Simulation summary

When the (011) surface of ZrTiCr2Ge2 in Pmn21 is calculated with DFT (r2SCAN), the surface energy γ is 1.89 J m-2.
When Cu2Ru2O5 in Pmmn is calculated with DFT (r2SCAN), the cell volume per atom is 12.6 Å³/atom.
We ran DFT (r2SCAN) on the Mg3IrO6 (0001) surface in R3 and found that its surface energy γ is 1.10 J m-2.
When Tl2MgSnTe4 in P2/m is calculated with r2SCAN+rVV10, the formation energy per atom is -0.46 eV/atom.
When K8Ag2MoS8 in C2 is calculated with an optimally tuned hybrid with spin-orbit coupling, the theoretical band gap E_g is 2.54 eV.
We ran DFT (r2SCAN) on CsCuFe2Se3S in Imm2 and found that its bulk modulus K is 48 GPa.
When Hf2Mn4CuGa2C3 in Cmcm (double counting: fixed, bands: r2scan, kelvin: 600) is calculated with r2SCAN+DMFT at 600 K with a fixed double counting, paramagnetic, the energy gap from paramagnetic DMFT is 0.0 eV, the DMFT long-time local moment along one axis in the paramagnetic state, maximum over sites is 0.60 μ_B and the largest instantaneous local magnetic moment along one axis from DMFT is 2.02 μ_B.
When the YMnCoSi2 (103) surface in P4/nmm is calculated with DFT (r2SCAN), the work function is 3.93 eV.
We ran r2SCAN+DMFT at 600 K with a fixed double counting, paramagnetic on ScVRh2 in Fm-3m (double counting: fixed, bands: r2scan, kelvin: 600) and found that its energy gap from paramagnetic DMFT is 0.0 eV, its DMFT long-time local moment along one axis in the paramagnetic state, maximum over sites is 1.45 μ_B and its largest instantaneous local magnetic moment along one axis from DMFT is 2.28 μ_B.
When the (111) surface of TlGaSe2 in Cc is calculated with r2SCAN+rVV10, the surface energy γ is 0.39 J m-2.
When Ca2PdWO6 in P21/c is calculated with DFT (r2SCAN), the bulk modulus K is 148 GPa.
We ran r2SCAN+rVV10 on ErZrSbO5 in Pca21 and found that its volumetric mass density is 6.15 g/cm³ and its formation energy ΔE_cp relative to the most competing phases is 117 meV per atom.
When Co3AlO6 in R3 is calculated with DFT (r2SCAN), the formation energy per atom is -1.80 eV/atom.
When Ta5C3 in R-3m is calculated with DFT (r2SCAN), the volumetric mass density is 14.88 g/cm³, the formation energy ΔE_cp relative to the most competing phases is 4 meV per atom, the E_coh per atom is 8.53 eV/atom and the density of states at the Fermi level is 0.36 per eV per atom.
We ran DFT (r2SCAN) on ScGaHfO5 in P-1 and found that its net spin moment is 0.00 μB per atom.
We ran DFT (r2SCAN) on NaFeSe2 in Fddd and found that its net spin moment is 0.00 μB per atom.